Calculated properties

Task: estimate the r²SCAN result for a gold dopant on a silicon site in β-silicon nitride (charge -3).
Answer: Bader charge of one Si atom 3.4 Å from the defect center 3.08 e and Bader charge of one Si atom 3.5 Å from the defect center 3.07 e

Task: estimate the r2SCAN on r2SCAN+rVV10 geometries result for a Si atom (in SiH; bonded to H, and to 3 O of the surface) of the adsorbed product of the step O-H* + (O)2SiHCl* → (O)3SiH* + HCl (earlier: SiHCl3 binds at O-H and loses Cl as HCl, then the grafted group loses Cl as HCl to another O-H) on hydroxylated alpha-phase Al2O3 (0001) with 15.3 × 10¹⁴ bridging OH groups per cm² (coverage 0.73 per nm²) (remark: the product may have lower forms).
Answer: Bader charge on Si in the ground state 3.07 e, final-state Bader charge of Si, including the core-hole charge 2.97 e and screening electrons gained by the adsorbate with the core hole (Bader count, which overstates charge transfer) 0.62